Computed values

An O atom (bonded to 1 Ga and 2 Zn; 4.00 Å from the defect) at interstitial H (charge +1; as a hydroxyl; nearest metals Zn at 2.4 Å, Zn at 2.6 Å, Zn at 2.6 Å, Zn at 3.0 Å and Ga at 3.0 Å) in amorphous Ga-Zn-O with Ga:Zn = 1:5 was studied in r2SCAN meta-GGA (remark: such values missed their lab check; a learned potential made the glass), where its ¹⁷O NMR quadrupolar coupling parameter C_Q equals 3.73 MHz and its EFG tensor asymmetry equals 0.89.
Within r2SCAN meta-GGA, an O atom (bonded to 4 In at 2.10 to 2.38 Å) in amorphous In-Zn-O with In:Zn = 5:1 (defect-free quenched configuration #1) (remark: such values missed their lab check; a learned potential made the glass) is found to have a ¹⁷O NMR quadrupolar coupling parameter C_Q of 2.10 MHz and an EFG tensor asymmetry of 0.81.
Within LAK on r2SCAN geometries, an O atom (bonded to 1 In and 2 Ga; 2.79 Å from the defect) at an O vacancy (charge 0; the missing O was bonded to 1 In, 1 Ga and 2 Zn; nearest metals Ga at 1.7 Å, Zn at 1.7 Å, In at 1.8 Å, Zn at 2.3 Å and In at 3.4 Å) in amorphous In-Ga-Zn-O (In:Ga:Zn = 1:1:2) (remark: such values missed their lab check; a learned potential made the glass; the sign means little, as η is near 1) is found to have a ¹⁷O NMR quadrupolar coupling parameter C_Q of -4.57 MHz.
Within HSE06 on r2SCAN geometries, an O atom (bonded to 3 Ga at 1.82 to 1.97 Å) in amorphous Ga2O3 (defect-free, quenched sample 3) (remark: such values missed their lab check; a learned potential made the glass) is found to have a ¹⁷O NMR quadrupolar coupling parameter C_Q of 5.44 MHz.
An O atom (bonded to 1 In and 3 Zn; 2.84 Å from the defect) at interstitial H (charge -1; as H on metal; nearest metals Zn at 1.7 Å, Zn at 1.8 Å, Zn at 2.2 Å, Zn at 2.7 Å and Zn at 2.9 Å) in amorphous In-Ga-Zn-O (In:Ga:Zn = 1:1:4) was studied in r2SCAN meta-GGA (remark: such values missed their lab check; a learned potential made the glass; usually not the lowest form at this charge), where its ¹⁷O NMR quadrupolar coupling parameter C_Q equals -3.46 MHz and its EFG tensor asymmetry equals 0.52.
Within HSE06 on r2SCAN geometries, an O atom (bonded to 1 Ga and 3 Zn; 3.75 Å from the defect) at an O vacancy holding one H (charge -1; as H on metal; the missing O was bonded to 1 In and 3 Zn; nearest metals In at 1.4 Å, Zn at 2.2 Å, Zn at 2.4 Å, Zn at 3.0 Å and In at 3.2 Å) in amorphous InGaZnO$_{4}$ (remark: such values missed their lab check; a learned potential made the glass; metals trap two of the electrons, and in HSE06 such forms are almost never as stable as charge +1; includes a lasting rearrangement of the glass; the sign means little, as η is near 1) is found to have a ¹⁷O NMR quadrupolar coupling parameter C_Q of 3.60 MHz.
Within HSE06 on r2SCAN geometries, an O atom (bonded to 2 Ga and 1 Zn at 1.82 to 1.96 Å) in amorphous Ga-Zn oxide (Ga:Zn = 1:1) (defect-free, quenched sample 1) (remark: such values missed their lab check; a learned potential made the glass) is found to have a ¹⁷O NMR quadrupolar coupling parameter C_Q of 5.79 MHz.
An O atom (bonded to 2 In and 2 Zn; 3.29 Å from the defect) at interstitial H (charge +1; as a hydroxyl; nearest metals Zn at 2.4 Å, Zn at 2.4 Å, In at 2.6 Å, Zn at 2.8 Å and Zn at 2.9 Å) in amorphous In-Ga-Zn-O (In:Ga:Zn = 3:1:1) was studied in LAK on r2SCAN geometries (remark: such values missed their lab check; a learned potential made the glass), where its ¹⁷O NMR quadrupolar coupling parameter C_Q equals -1.62 MHz.
An O atom (bonded to 1 In and 3 Zn; 3.41 Å from the defect) at interstitial H (charge +1; as a hydroxyl; nearest metals Zn at 2.3 Å, Zn at 2.6 Å, Zn at 2.7 Å, In at 2.8 Å and In at 2.8 Å) in amorphous In-Ga-Zn-O (In:Ga:Zn = 4:2:3) was studied in r2SCAN meta-GGA (remark: such values missed their lab check; a learned potential made the glass), where its ¹⁷O NMR quadrupolar coupling parameter C_Q equals 2.96 MHz and its EFG tensor asymmetry equals 0.87.
An O atom (bonded to 4 In; 3.45 Å from the defect) at an O vacancy holding one H (charge -1; as H on metal; the missing O was bonded to 3 In; nearest metals In at 1.4 Å, In at 1.9 Å, In at 2.3 Å, In at 3.1 Å and In at 3.8 Å) in amorphous In2O3 was studied in r2SCAN meta-GGA (remark: such values missed their lab check; a learned potential made the glass; metals trap two of the electrons, and in HSE06 such forms are almost never as stable as charge +1), where its ¹⁷O NMR quadrupolar coupling parameter C_Q equals 3.67 MHz and its EFG tensor asymmetry equals 0.60.
An O atom (bonded to 1 In and 2 Zn; to 1 In and 3 Zn without the defect; 2.73 Å from the defect) at an O vacancy (charge +2; the missing O was bonded to 1 In, 1 Ga and 2 Zn; nearest metals In at 2.2 Å, Zn at 2.6 Å, Zn at 2.8 Å, Ga at 2.9 Å and Zn at 3.0 Å) in amorphous In-Ga-Zn-O (In:Ga:Zn = 5:1:6) was studied in HSE06 on r2SCAN geometries (remark: such values missed their lab check; a learned potential made the glass; the structure isn't a minimum in HSE06), where its ¹⁷O NMR quadrupolar coupling parameter C_Q equals 5.02 MHz.
Within HSE06 on r2SCAN geometries, an O atom (bonded to 2 Ga and 1 Zn; 2.92 Å from the defect) at interstitial H (charge -1; as H on metal; nearest metals Ga at 1.6 Å, In at 2.4 Å, Zn at 2.9 Å, Ga at 2.9 Å and Ga at 3.0 Å) in amorphous In-Ga-Zn-O (In:Ga:Zn = 1:3:6) (remark: such values missed their lab check; a learned potential made the glass; usually not the lowest form at this charge) is found to have a ¹⁷O NMR quadrupolar coupling parameter C_Q of 5.42 MHz.
Within r2SCAN with semicore states, an O atom (bonded to 3 In at 2.10 to 2.23 Å) in amorphous In-Ga-Zn-O (In:Ga:Zn = 2:1:1) (defect-free quenched configuration #6) (remark: such values missed their lab check; a learned potential made the glass) is found to have a ¹⁷O NMR quadrupolar coupling parameter C_Q of 3.44 MHz.
An O atom (bonded to 1 In and 2 Ga; to 1 In, 1 Ga and 1 Zn without the defect; 3.45 Å from the defect) at an O vacancy (charge 0; the missing O was bonded to 3 Ga; nearest metals Ga at 1.4 Å, Ga at 1.6 Å, Ga at 3.3 Å, Zn at 3.3 Å and Zn at 3.3 Å) in amorphous In-Ga-Zn-O (In:Ga:Zn = 1:3:2) was studied in HSE06 on r2SCAN geometries (remark: such values missed their lab check; a learned potential made the glass), where its ¹⁷O NMR quadrupolar coupling parameter C_Q equals 4.49 MHz.
An O atom (bonded to 2 In and 2 Ga at 1.99 to 2.33 Å) in amorphous In-Ga-Zn oxide (In:Ga:Zn = 2:1:3) (defect-free, quenched sample 1) was studied in HSE06 on r2SCAN geometries (remark: such values missed their lab check; a learned potential made the glass), where its ¹⁷O NMR quadrupolar coupling parameter C_Q equals 1.45 MHz.
An O atom (bonded to 2 In and 2 Zn; 3.23 Å from the defect) at interstitial H (charge -1; as a hydroxyl; nearest metals Zn at 2.4 Å, Zn at 2.5 Å, In at 2.5 Å, In at 2.9 Å and In at 3.3 Å) in amorphous In-Ga-Zn-O (In:Ga:Zn = 5:1:3) was studied in LAK on r2SCAN geometries (remark: such values missed their lab check; a learned potential made the glass; it may ionize in a larger cell; metals trap two of the electrons, and in HSE06 such forms are almost never as stable as charge +1; includes a lasting rearrangement of the glass), where its ¹⁷O NMR quadrupolar coupling parameter C_Q equals -2.71 MHz.
An O atom (bonded to 2 In and 1 Zn; 2.66 Å from the defect) at interstitial H (charge -1; as a hydroxyl; nearest metals In at 2.6 Å, In at 2.6 Å, Zn at 2.7 Å, In at 2.7 Å and Zn at 2.7 Å) in amorphous In-Zn-O with In:Zn = 1:1 was studied in LAK on r2SCAN geometries (remark: such values missed their lab check; a learned potential made the glass; the structure isn't a minimum in HSE06; it may ionize in a larger cell; metals trap two of the electrons, and in HSE06 such forms are almost never as stable as charge +1; includes a lasting rearrangement of the glass; the sign means little, as η is near 1), where its ¹⁷O NMR quadrupolar coupling parameter C_Q equals 4.21 MHz.
Within HSE06 on r2SCAN geometries, an O atom (bonded to 2 In and 1 Ga; 2.82 Å from the defect) at an O vacancy (charge 0; the missing O was bonded to 1 In and 2 Ga; nearest metals Ga at 1.4 Å, In at 1.9 Å, Ga at 2.0 Å, In at 3.5 Å and In at 3.6 Å) in amorphous In-Ga-Zn oxide (In:Ga:Zn = 4:1:1) (remark: such values missed their lab check; a learned potential made the glass) is found to have a ¹⁷O NMR quadrupolar coupling parameter C_Q of 3.91 MHz.
An O atom (bonded to 2 In and 1 Ga; 3.82 Å from the defect) at interstitial H (charge -1; as a hydroxyl; nearest metals Ga at 2.7 Å, In at 2.7 Å, In at 2.8 Å, In at 2.9 Å and In at 3.1 Å) in amorphous In-Ga-Zn-O (In:Ga:Zn = 2:2:1) was studied in r2SCAN meta-GGA (remark: such values missed their lab check; a learned potential made the glass; metals trap two of the electrons, and in HSE06 such forms are almost never as stable as charge +1), where its ¹⁷O NMR quadrupolar coupling parameter C_Q equals 3.52 MHz and its EFG tensor asymmetry equals 0.78.
Within HSE06 on r2SCAN geometries, an O atom (bonded to 1 In and 3 Zn; 3.50 Å from the defect) at an O vacancy (charge 0; the missing O was bonded to 1 In and 3 Zn; nearest metals Zn at 1.6 Å, Zn at 1.7 Å, In at 2.2 Å, Zn at 2.6 Å and Zn at 3.1 Å) in amorphous In-Zn-O with In:Zn = 1:5 (remark: such values missed their lab check; a learned potential made the glass; the sign means little, as η is near 1) is found to have a ¹⁷O NMR quadrupolar coupling parameter C_Q of -4.09 MHz.
Within r2SCAN meta-GGA, an O atom (bonded to 1 In, 1 Ga and 1 Zn; 3.28 Å from the defect) at an O vacancy holding one H (charge -1; as H on metal; the missing O was bonded to 1 In, 2 Ga and 1 Zn; nearest metals Ga at 1.8 Å, In at 2.0 Å, In at 2.2 Å, Zn at 2.5 Å and In at 3.2 Å) in amorphous In-Ga-Zn-O (In:Ga:Zn = 1:2:1) (remark: such values missed their lab check; a learned potential made the glass; the structure isn't a minimum in HSE06; metals trap two of the electrons, and in HSE06 such forms are almost never as stable as charge +1) is found to have a ¹⁷O NMR quadrupolar coupling parameter C_Q of 4.95 MHz and an EFG tensor asymmetry of 0.47.
Within HSE06 on r2SCAN geometries, an O atom (bonded to 4 In; 3.42 Å from the defect) at an O vacancy (charge +2; the missing O was bonded to 3 In; nearest metals In at 2.2 Å, In at 2.2 Å, In at 2.8 Å, In at 3.3 Å and In at 3.6 Å) in amorphous In-Zn-O with In:Zn = 2:1 (remark: such values missed their lab check; a learned potential made the glass; includes a lasting rearrangement of the glass) is found to have a ¹⁷O NMR quadrupolar coupling parameter C_Q of -2.08 MHz.
An O atom (bonded to 3 In and 1 Ga; 2.89 Å from the defect) at an O vacancy holding one H (charge +1; as H on metal; the missing O was bonded to 1 In and 2 Ga; nearest metals Ga at 2.1 Å, Ga at 2.5 Å, In at 3.1 Å, Ga at 3.2 Å and Ga at 3.6 Å) in amorphous In-Ga-O with In:Ga = 2:1 was studied in HSE06 on r2SCAN geometries (remark: such values missed their lab check; a learned potential made the glass), where its ¹⁷O NMR quadrupolar coupling parameter C_Q equals 3.49 MHz.
Within LAK on r2SCAN geometries, an O atom (bonded to 3 In and 1 Zn at 2.07 to 2.18 Å) in amorphous In-Zn-O with In:Zn = 1:3 (defect-free quenched configuration #4) (remark: such values missed their lab check; a learned potential made the glass) is found to have a ¹⁷O NMR quadrupolar coupling parameter C_Q of 2.93 MHz.